Simulation summary

According to r²SCAN+rVV10, trigonal Po1 Pt1 Te1 (No. 164) has an atomic volume of 26.2 A^3/atom.

At the r²SCAN+rVV10 level, monoclinic As4 Ba2 Cd2 Mg1 (No. 12) shows a formation energy from the elements of -0.81 eV per atom.

At the r²SCAN+D4 level, trigonal yttrium oxide fluoride (No. 164) shows a magnetic moment per atom of 0.00 μ_B/atom.

At the PBEsol level, cubic As1 Ni1 Sc1 (No. 216) shows an electronic part of the relative permittivity (ε_el) of 17.37, a lowest optical phonon frequency at Γ of 216 1/cm, a highest zone-centre phonon wavenumber with the longitudinal-optical (LO) correction of 291 1/cm, an average transverse effective charge of nickel of -2.55 e and a refractive index for light polarised along the slowest principal axis of 4.17.

At the HSE06 level, ZrRhBi (F-43m) shows a computed smallest direct band-gap energy E_g,dir of 1.81 eV.

According to isotropic Eliashberg theory in PBEsol, BaPdSi (P213) has an isotropic Eliashberg T_c of 0.0 K.

At the r2SCAN level, monoclinic H1 Sb1 Sr1 (No. 11) shows an atomic volume of 26.0 A^3/atom.

At the r2SCAN level, MgSn2 (I41/amd) shows an atomic volume of 24.8 A^3/atom.

At the r²SCAN, for the best-conducting or the mean polarisation level, hexagonal Al3 Th1 (No. 194) shows a first plasmon energy E_p (best-conducting or mean polarisation) of 14.48 eV.

At the r²SCAN, of the electrons alone, at long wavelengths level, K3Na(SO4)2 (P-3m1) shows a n_max − n_min of 0.015 and a refractive index of 1.517. Experiment gives it a size of the birefringence of 0.006 (glaserite) and a refractive index of 1.498 (aphthitalite, at 589 nm, along c).

At the G₀W₀@r²SCAN (with r²SCAN's spin-orbit coupling added) level, orthorhombic Ag1 N1 O5 Te1 (No. 60) shows a computed minimum direct band gap (G0W0+SOC) of 3.88 eV and a computed direct QP gap minus fundamental QP gap (G_0W_0, SOC included) of 0.00 eV.

At the PBE level, cubic As1 O1 Rh1 (No. 198) shows a formation energy from the elements of -0.78 eV per atom.

According to HSE06, Rb2Zn3Te4 (C222) has a formation energy from the elements of -0.81 eV per atom.

At the HSE06 level, delafossite silver aluminium oxide (No. 166) shows a magnetic moment per atom of 0.00 μ_B/atom.

At the rev-vdW-DF2 level, hexagonal Nb1 S2 Sn1 (No. 194) shows a formation energy from the elements of -0.98 eV per atom.

At the r²SCAN+rVV10 level, hexagonal Ca1 Te3 Y2 (No. 194) shows a solar absorptivity of a planar surface of 61 %, a −ε′/ε″ (633 nm) of 0.00, a reflectivity at 633 nm of 20 %, a luminous transmittance in daylight (200 nm film) of 4 % and a reflectance difference between polarizations at 633 nm of 14 points.